r2SCAN meta-GGA predicts that 3C-SiC (F-43m) containing 1.5×10²¹ cm⁻³ of substitutional O_C (3.12% of the C sublattice) (periodically repeated neutral impurity with 3m point symmetry, at the pure host's r2SCAN lattice constants, SOC not included) (remark: the same calculation in HSE06 missed its lab check; another form is close in energy, and other methods may prefer it) has a calculated electron-induced band gap change in the pristine host (jellium model, equal carrier density) of -0.027 eV, an optical effective mass of the undoped host with the same number of electrons added in a jellium background of 0.411 mₑ and an unscreened Drude plasma energy with the dopants replaced by jellium at the same free-electron density of 3.18 eV.
r2SCAN meta-GGA gives interstitially incorporated Ag in amorphous GeSe (charge +1 e, most stable site in each amorphous cell, cell-averaged) (remark: a learned potential made the glass) a Bader charge of Ag of 0.33 e and a total magnetisation of 0.0 μ_B.
r2SCAN-D4/SMD//B3LYP-D4 predicts that the aqueous cleavage of the Si-N bond of Si(NHSiH3)2(NH2)-NH2 (a cluster model of silicon nitride) by water (helped by H3PO4) (3 further explicit waters, etchant at 1 mol/L, associative path) (remark: this method missed its lab check; another of the molecules may react from a side branch more easily; ωB97M-V's Si-N barriers are far below those from measured etch rates) has a Gibbs free energy barrier at 25 °C (largest rise from the reactants or any preceding minimum) of 48.0 kJ/mol and a lg(k/s⁻¹) per bond from Eyring theory at 25 °C and c(etchant) = 1 mol/L of 4.4.
DD-r2SCAN gives the iron–magnesium complex (Fe_Ga–Mg_Ga) in wurtzite GaN (ground-state configuration in each charge state) (remark: not checked against measurements) a minimum principal component of the elastic dipole tensor for q = 0 (positive = expansive) of 0.3 eV, a middle principal value of the elastic dipole tensor P_ij at q = 0 (positive = expands the crystal) of 5.4 eV and a largest principal value of the elastic dipole tensor in charge state 0 (positive for lattice expansion) of 6.6 eV.
r2SCAN+rVV10 gives an O vacancy plus F close to the interface between amorphous SiO2 and a MoS2 monolayer (1.8 Å deep in a-SiO2, measured from interface 1) (remark: one site in one model; includes a wider rearrangement of the stack; the same calculation in HSE06 missed its lab check) a (+1/0) charge transition level above the VBM of monolayer MoS2 of 1.38 eV.
r2SCAN ΔSCF on r2SCAN+rVV10 geometries gives a surface In atom (bonded to 3 As, and to N of the adsorbate; 0.2 Å below the adsorbate-free surface's top heavy atom) beside the adsorbed product of the step NH3 → NH2* + H* (NH3 dissociates at a bond to H) on bare InAs(110) (coverage 0.64 per nm²) (remark: its lab check passed, but had no case like this; its calibration, in a metal, may not carry over; the product may have lower forms) an In 3d5/2 core-level binding energy (CLBE, from the surface's pre-adsorption vacuum level, aligned to one measured peak) of 448.72 eV.
transition-state theory on RPBE//r2SCAN+rVV10 gives the reaction O-H* + SiMe4 → O-SiMe3* + CH4 (first ligand exchange) on α-cristobalite SiO2(101) surface with 4.9 single silanol groups/nm² (cell area 1.63 nm²) (remark: r2SCAN+rVV10 missed its lab check on barriers) a log_10 r for barrier crossing from the gas phase (r in s⁻¹ per unoccupied site, p = 1 Torr, T = 100 °C) of -30.5, a log_10 r for barrier crossing from the gas phase (r in s⁻¹ per unoccupied site, p = 1 Torr, T = 200 °C) of -23.9, a log_10 r for barrier crossing from the gas phase (r in s⁻¹ per unoccupied site, p = 1 Torr, T = 300 °C) of -19.5 and a log_10 r for barrier crossing from the gas phase (r in s⁻¹ per unoccupied site, p = 1 Torr, T = 400 °C) of -16.5.
DFT (PBEsol) gives the solute Mo on the (111) surface of Ir (Fm-3m) (unreconstructed, with the B step (close-packed, with a triangular microfacet), on the vicinal (332) surface with terraces 12.5 Å wide, one Mo per 8.1 Å of step, with Mo in place of a top-layer Ir atom at the step's foot) a μ(Mo) of 0.0 μ_B.
PBEsol (partly with r2SCAN force constants) + T-matrix and Boltzmann transport predicts that bismuth substituting for aluminum in α-Al2O3 (charge state +2, free-carrier scattering neglected, directionally averaged) (remark: the same calculation in r2SCAN missed its lab check on dopants that give free carriers; the defect's scattering is probably a little low; may not be converged in the phonon mesh) has a lattice thermal conductivity κ_L (300 K, 1e17 defects/cm³) of 36.4 W m⁻¹ K⁻¹, a phonon heat conductivity for 1 × 10¹⁸ defects per cubic centimetre at room temperature of 36.0 W m⁻¹ K⁻¹, a 300 K lattice thermal conductivity at a defect density of 1E19 cm-3 of 33.2 W m⁻¹ K⁻¹, a κ_L at room temperature with 1 × 10²⁰ defects/cm³ of 23.3 W m⁻¹ K⁻¹ and a κ_lat(300 K) at a defect concentration of 1×10²¹ cm⁻³ of 9.26 W m⁻¹ K⁻¹.
rev-vdW-DF2 gives the reaction N2H4* → 2 NH2* on Mo(321) precovered with 9.0 CO per nm² (1.11 nm² cell) (remark: this method missed its lab check on clean surfaces' barriers; the layer has a lower arrangement that the search missed; counts from the reactant's rearranged layer; the search may have missed a lower arrangement of the layer) a TS energy shift, covered minus clean surface, gas-referenced of -0.20 eV.
r2SCAN meta-GGA predicts that Co substituting for Al at the coincidence interface of RuAl(110) with Ta-terminated WC-type TaN(0001) (solute occupying the most open Al site, one per 1.51 nm², surface cells matched 6:10, rotated by 24.7°, TaN strained 1.6% and -0.5%) (remark: not checked against measurements; an idealized interface, with no sites tried inside the TaN) has a segregation energy relative to a substitutional site in bulk RuAl (negative = favorable segregation) of -0.16 eV.
B3LYP-D4/C-PCM with 12 explicit outer waters gives aqueous [Sc(H3SiO4)2(H2O)4]⁺ (octahedral, singlet, ligand bound by 2 O, protonated at O ×6; ligand, in any protonation state: silicate) an average Sc–O bond distance to the ligand of 1.977 angstrom, a mean Sc–O(aqua) distance of 2.226 angstrom, a number of H-bonds donated to outer-shell waters of 10 and a count of accepted hydrogen bonds from outer-sphere water of 6.
PBEsol on r2SCAN+rVV10 geometries predicts that a shorted capacitor of tetragonal (P4mm) PbTiO3 (001) between NbO2-ended SrNbO3(001) electrodes (17 cation planes thick, ending in PbO, cubic perovskite SrNbO3 strained to fit the film, started as one domain, polarity named as it started) (remark: the same calculation in HSE06 missed its lab check; the film split into two opposed domains, so its polarization and field are only means; the relaxation didn't fully converge; sensitive to the k-mesh; sensitive to spin; carriers spilled into the film in r2SCAN+rVV10, so barriers and fields reflect a pinned band edge, not the interface; rough, as the potential in the film isn't linear) has a conduction-band offset from the electrode Fermi level (P away from the interface) of -0.55 eV, an electron Schottky barrier height with polarization pointing toward the interface of -0.68 eV, a p-type Schottky barrier with polarisation pointing away from the interface of 2.07 eV and a p-type SBH (polarization into the interface) of 2.20 eV.
ωB97M-V//ωB97X-D3(BJ) predicts that the gas-phase oxidative addition Ru(Me-amd)2(CO) + CH4 → RuH(Me-amd)2(CH3)(CO) (Me-amd: N,N'-dimethylacetamidinate) (remark: this method missed its lab check on activation energies; one step's saddle wasn't found in DFT) has a singlet TS enthalpy at 298 K with respect to the isolated reactants (step 2 of 2) of 117.9 kJ/mol.
LC-ωPBE-D3(BJ)/SMD//B3LYP-D4 predicts that the aqueous cleavage of the Si-H bond of Si(OH)-H on an edge of a ten-atom cage cut from silicon and capped with H, as on a (100) face (a cluster model of silicon) by HF with H3O⁺ (extra explicit H2O: 3, etchant: 1 mol/L, preassociated, mechanism: associative) (remark: this method missed its lab check) has a Gibbs energy change ΔG for forming the prereaction complex from the separated reactants at 25 °C of 17.5 kJ/mol, an activation free energy ΔG‡ from the isolated reactants to TS1 at 25 °C (H transfer with formation of the Si-F bond) of 35.6 kJ/mol, a relative Gibbs energy of the intermediate adduct (25 °C, separated reactants taken as zero) of 41.4 kJ/mol, a Gibbs free energy of TS2 (Si–H cleavage and 2 H transfers) relative to the separated reactants at 25 °C of 75.7 kJ/mol and a ΔG of the product complex vs. separated reactants (25 °C) of -66.4 kJ/mol.
B3LYP-D4/C-PCM with no outer waters gives aqueous [CuBr2(H2O)3] (square pyramidal, doublet) a Cu–Br bond distance of 2.457 angstrom, a min. Cu–water bond length of 2.037 angstrom and a greatest copper–oxygen bond length to an aqua ligand of 2.314 angstrom.